compound & symmetry & case & functional & remark & result & expt. \\
\hline
(0001) hcp elemental iron surface & P6$_{3}$/mmc, No. 194 & 7.6 Å thin film & DFT (PBE) & doubtful & vacuum work function 5.14 eV & Fe (α, Im-3m): work function = 4.5 eV (polycrystal, Richardson value with fitted prefactor, thermionic emission) \\
W$_{2}$MoS$_{6}$ & - & neutral S$_{Mo}$ in a sheet, periodic cell with 36 atoms & DFT (PBE) & - & electron affinity χ 4.66 eV & - \\